DFT results

compound	symmetry	case	method	remark	electronic density of states near the Fermi level (within about 0.4 eV) [states/eV per atom]
RhPdCu₆N₂	P4/mmm, No. 123	periodic 2/2 multilayer	LDA	doubtful	0.401